Calculated properties

* Ni₃Cu₂Pt₂Rh in C2/m, #12: LDA (remark: doubtful: it includes the strain energy of another functional's geometry) alloy formation enthalpy from the I4/mmm parent compounds RhPt₂Cu₅ and RhPt₂Ni₅ -16.88 meV/atom